[DD-PBE0] V_O defect in amorphous In-W-Zn oxide, In/W/Zn = 3/1/2, Fermi level at the conduction band minimum, against ½O2 (remark: a learned potential made the glass; not checked against measurements; single trapped electrons weren't searched, and may be lower in hybrids; some of its traps are shallow in r2SCAN, and may ionise in a larger cell; at some sites another trap is over 1 eV lower): site-to-site standard deviation of the formation energy in charge state 0 = 0.46 eV